Simulation summary

formula & space group & case & theory & V/N [Å³/atom] \\
\hline
Pd$_5$PbSb & P4/mmm, no. 123 & - & MS2 & 17.4 \\
Ti$_2$V$_2$Si$_2$C & Cm, no. 8 & 12 GPa & r²SCAN & 12.4 \\
YZr$_2$Au$_4$Zn & R$\bar{3}$m, no. 166 & - & r²SCAN & 20.1 \\
ScNb$_2$O$_6$ & P2$_1$, no. 4 & uniaxial strain ε = -1% along [100] & PET-OMat-S (machine-learned potential) & 12.3 \\
NaTiSe2 & C2/c & - & r²SCAN & 23.4 \\
Pb2CdSn3S6 & C2/m & -1% uniaxial strain along [100] & PET-OMAD-S (machine-learned potential) & 23.7 \\
MnPtNi$_2$ & P4/mmm, no. 123 & - & r²SCAN & 12.5 \\
HfCoNiSi$_3$ & R3m, no. 160 & +1% (0001) biaxial strain & PET-OMat-S (machine-learned potential) & 14.8 \\
In$_2$Al$_3$AsP$_4$ & R3m, no. 160 & -1.6% (0001) biaxial strain & HSE06 & 22.4 \\
K3SF & Pm-3m & - & r²SCAN & 25.3 \\
NpSi$_3$ & P4/mmm, no. 123 & - & PET-OMat-S (machine-learned potential) & 16.1 \\
Co$_6$CuAg & Pmm2, no. 25 & 7.5 GPa & r²SCAN & 11.3 \\